## Hg$_3$Zn$_5$SSe$_7$ [Pm], neutral zinc monovacancy (site 4 of 5), 32-atom cell, chemical potentials of the pure elements
r²SCAN results
formation energy: 3.35 eV

## α-cristobalite GeO2 [P41212], neutral O interstitial, 24-atom cell, O-rich
r²SCAN results
formation energy: 1.86 eV

## RaAlO6I [P312], neutral Al interstitial, 27-atom cell, from the pure elements
HSE06 results
remark: doubtful: it includes the strain energy of another functional's geometry
formation energy: 4.21 eV

## Ag$_3$VSe$_4$ [P-43m], neutral selenium self-interstitial, 32-atom cell, chemical potentials of the pure elements
r²SCAN results
formation energy: 1.24 eV

## Ti2PtSi2 [P4/mbm], neutral Ti-on-Pt antisite, 30-atom cell, from the pure elements
PET-MAD-S 1.6 (machine-learned potential) results
formation energy: 1.36 eV

## MoAs$_2$ [Cmc2$_1$], neutral molybdenum monovacancy, 36-atom supercell, As-rich conditions
LDA results
remark: doubtful: it includes the strain energy of another functional's geometry
formation energy: 1.45 eV

## hcp Cd [P63/mmc], neutral H interstitial, 36-atom cell, from the pure elements
r²SCAN results
formation energy: 1.02 eV

## Nb2TiC3 [C2/m], neutral Nb vacancy (site 3 of 3), 36-atom cell, from the pure elements
TM results
remark: doubtful: it includes the strain energy of another functional's geometry
formation energy: 6.03 eV

## Ca$_3$TaNb$_3$N$_8$ [R-3m], neutral tantalum-on-niobium antisite defect, 30-atom cell, chemical potentials of the pure elements
r²SCAN results
formation energy: -0.36 eV

## Sc$_4$Rh$_2$CoPd [R-3m], neutral boron interstitial, 32-atom cell, chemical potentials of the pure elements
MACE-MPA-0 (machine-learned potential) results
formation energy: 0.88 eV

## Co$_2$AlGe$_2$ [P-3m1], neutral nitrogen interstitial, 30-atom cell, chemical potentials of the pure elements
SevenNet-l3i5 (machine-learned potential) results
formation energy: 1.41 eV

## ordered Sn$_{0.1}$Si$_{0.9}$ [I-4], neutral silicon-on-tin antisite defect, 40-atom supercell, Sn-rich conditions
MACE-MPA-0 (machine-learned potential) results
formation energy: -0.35 eV

## Ga3Al4P7 [R3], neutral Al interstitial, 28-atom cell, from the pure elements
r²SCAN results
formation energy: 4.46 eV

## La$_4$Cu$_3$Bi$_8$ [P-4m2], neutral copper monovacancy (site 1 of 3), 30-atom cell, chemical potentials of the pure elements
r²SCAN results
formation energy: -0.20 eV

## CaZrIr$_2$ [P4/mmm], neutral zirconium-on-iridium antisite defect, 32-atom cell, chemical potentials of the pure elements
PBEsol results
formation energy: 2.40 eV

## Hf$_6$RhSn$_2$ [P-62m], neutral hafnium-on-tin antisite defect, 27-atom cell, chemical potentials of the pure elements
HSE06 results
remark: doubtful: it includes the strain energy of another functional's geometry
formation energy: 1.63 eV